## VMoNi14 in Imm2
SOGGA results
remark: doubtful: it includes the strain energy of another functional's geometry
formation energy per atom: -0.06 eV atom⁻¹